Calculated properties

compound & space group & system & experiment & theory & remark & result \\
\hline
cubic Nb$_6$RhAu & Pm$\bar{3}$ & neutral Rh-on-Au antisite (RhAu), 32-atom supercell, elemental reference states & - & BEEF-vdW & doubtful: it includes the strain energy of another functional's geometry & defect formation energy -0.85 eV \\
MnPdP & P31m & - & - & DFT-r2SCAN & - & density of electronic states g(E) within roughly 0.4 eV on either side of the Fermi level 0.586 states/eV per atom; spin polarization around the Fermi energy -14.44 %; maximum local spin moment 3.009 Bohr magnetons \\
Ta2Pd9Ga & P4/mmm & neutral Ta vacancy, 24-atom cell & - & LAK & - & density of electronic states g(E) within roughly 0.4 eV on either side of the Fermi level 0.457 states/eV per atom \\
Co5Pt2Pd & I4/mmm & Fe substituting for Co (next to 6 Co, 2 Pd and 4 Pt), 1 in 20 & - & DFT-r2SCAN & doubtful: the cells may differ in a second way, such as a distortion that only some of them made, so their differences needn't come from the stated change & net μ$_{spin}$ per cell 45.67 Bohr magnetons \\
HfCoNiGa & F-43m & (110) surface, 8.5 Å film & - & PBEsol+DMFT & - & max. long-lived d moment (PM state) 0.475 Bohr magnetons; maximum equal-time d-shell moment 1.495 Bohr magnetons; quasiparticle mass enhancement factor m*/m$_b$ 1.507 \\
cubic UPtAu$_4$ & F$\bar{4}$3m & - & - & DFT-PBEsol & - & a-axis lattice constant 7.623 Å; density ρ 18.31 g/cm³; mean nearest-neighbour distance 2.846 Å; average distance d$_{avg}$ from Pt to the 16 nearest atoms 3.195 Å \\
MgCd3Te4 & Pmm2 & Ga substituting for Cd (site 1 of 2), 1 in 12 & - & DFT-r2SCAN & doubtful: the moment doesn't fit the electron count, so bands are partly filled on this k-mesh & net μ$_{spin}$ per cell 0.750 Bohr magnetons; maximum local spin moment 0.184 Bohr magnetons \\
MnIrPt2 & P4/mmm & neutral Mn-on-Ir antisite, 32-atom cell & - & DFT-r2SCAN & - & density of electronic states g(E) within roughly 0.4 eV on either side of the Fermi level 0.742 states/eV per atom; spin polarization around the Fermi energy 2.85 %; maximum local spin moment 4.089 Bohr magnetons \\
monoclinic Ca$_2$PtGe$_2$ & C2/m & Sn at the Ge position (SnGe) (4-fold site), 1 out of 12 & - & r2SCAN+SOC & doubtful: it includes the strain energy of another functional's geometry & ΔE$_{sub}$ 0.09 eV \\
MoPt2-type WPt$_2$ & - & - & - & HLE17 & - & density of electronic states g(E) within roughly 0.4 eV on either side of the Fermi level 0.596 states/eV per atom \\
tetragonal Mg$_7$CuO$_8$ & P4/mmm & - & - & TM & doubtful: a missing or small moment may come from starting with too little spin, or none & density of electronic states g(E) within roughly 0.4 eV on either side of the Fermi level 0.142 states/eV per atom \\
LaZn2In & Pmma & - & - & r2SCAN+SOC & - & density of electronic states g(E) within roughly 0.2 eV on either side of the Fermi level 0.365 states/eV per atom \\
MgRh2PdB & P4/mmm & neutral B-on-Pd antisite, 30-atom cell & - & OFR2 & - & density of electronic states g(E) within roughly 0.4 eV on either side of the Fermi level 0.636 states/eV per atom \\
triclinic AsNbO$_4$ & P$\bar{1}$ & - & - & HISS+SOC & - & calculated smallest valence-to-conduction band gap at the same k-point 4.792 eV; harmonic average of the effective mass of holes over crystal directions 1.540 m_0 \\
LaNi2Al5 & Immm & (010) surface, 10.5 Å film & - & DFT-PBEsol & - & density of electronic states g(E) within roughly 0.2 eV on either side of the Fermi level 0.428 states/eV per atom \\
triclinic Au$_8$ZnAl$_2$ & P$\bar{1}$ & (001)-oriented surface, 19.8 Å thick & - & DFT-PBEsol & doubtful: the cells may differ in a second way, such as a distortion that only some of them made, so their differences needn't come from the stated change & work function 4.96 eV \\
RuRb$_{2}$Cl$_{4}$Br$_{2}$(100) slab & I4/mmm, #139 & d$_{slab}$ = 7.1 Å & - & DFT-HSE06 & - & calculated band gap 1.73 eV \\
tetragonal Sc$_4$AsTe$_3$ & I4/mmm & (100)-oriented surface, 8.5 Å thick & - & HSEsol & doubtful: it includes the strain energy of another functional's geometry & surface formation energy 0.51 J/m² \\
FeRh$_2$Al$_8$ & - & thin (001)-oriented layer, ~11 Å thick, indexed on the ordered crystal's axes & - & PBEsol+DMFT & not the ground state & max. long-lived d moment (PM state) 0.582 Bohr magnetons; maximum equal-time d-shell moment 1.803 Bohr magnetons; quasiparticle mass enhancement factor m*/m$_b$ 1.411 \\
trigonal CsKSeF$_6$ & P312 & - & - & DFT-PBEsol & - & calculated largest eigenvalue gap in the neighborhood of the Fermi level 4.548 eV; calculated energy of the lowest unoccupied state relative to the highest occupied state 4.548 eV \\
V2PdAgS4 & P-3m1 & (11-20) surface, 4.7 Å film & - & DFT-r2SCAN & - & mean nearest-neighbour distance 2.287 Å; geometric slab thickness excluding atomic radii 3.620 Å; minimum atomic pair distance r$_{min}$ 2.239 Å \\
Sc4AsTe4 & C2/m & neutral Sc vacancy (next to 2 As and 4 Te), 27-atom cell & - & DFT-r2SCAN & - & average outward breathing displacement of the defect's nearest neighbours 0.032 Å; max. displacement of host atoms 0.131 Å \\
wurtzite-stannite Cu$_2$CdGeS$_4$ & Pmn2$_1$ & Ga at the Ge position (GaGe), 1 out of 4 & undoped Cu2CdGeS4 (wurtz-stannite, Pmn21): band gap = 2.0 eV (300 K, average or recommended value) & DFT-HSE06 & - & calculated largest eigenvalue gap in the neighborhood of the Fermi level 1.680 eV; calculated energy of the lowest unoccupied state relative to the highest occupied state 0.000 eV \\
orthorhombic Nb$_2$V$_3$Tl & Amm2 & - & - & HISS+SOC & - & V/N 16.1 Å3/atom \\
monoclinic VPd$_3$Te$_8$ & C2/m & Br at the Te position (Br$_\text{Te}$) (site 1 of 3), 1 out of 24 & - & DFT-PBEsol & not the ground state & ΔE$_{sub}$ -0.41 eV \\
monoclinic In$_7$AlP$_7$As & Pm & neutral P vacancy defect (VP) (site 6 of 7), 32-atom supercell & - & DFT-r2SCAN & - & average outward breathing displacement of the defect's nearest neighbours -0.150 Å; max. displacement of host atoms 0.465 Å \\
Pt2B & P63/mmc & Ni substituting for Pt, 1 in 16 & - & DFT-PBEsol & - & density of electronic states g(E) within roughly 0.4 eV on either side of the Fermi level 0.500 states/eV per atom \\
In2Ga2PSb3 & R-3m & (11-20) surface, 4.0 Å film & - & r2SCAN+SOC & doubtful: it includes the strain energy of another functional's geometry & surface formation energy 0.25 J/m² \\
orthorhombic AuAg$_2$ & Fddd & Pd at the Au position (PdAu), 1 out of 8 & - & rev-vdW-DF2 & doubtful: it includes the strain energy of another functional's geometry & ΔE$_{sub}$ -0.06 eV \\
orthorhombic Co$_2$NiAgAl$_4$ & Cmmm & - & - & BEEF-vdW & - & density of electronic states g(E) within roughly 0.2 eV on either side of the Fermi level 0.489 states/eV per atom \\
hexagonal RbBrCl$_2$ & P6$_3$/mmc & neutral Rb vacancy defect (VRb), 32-atom supercell & - & DFT-r2SCAN & - & average outward breathing displacement of the defect's nearest neighbours 0.038 Å; max. displacement of host atoms 0.056 Å \\
cubic AuCu$_4$In & F$\bar{4}$3m & Pb at the In position (PbIn), 1 out of 4 & - & DFT (LDA) & doubtful: it includes the strain energy of another functional's geometry & ΔE$_{sub}$ 0.84 eV \\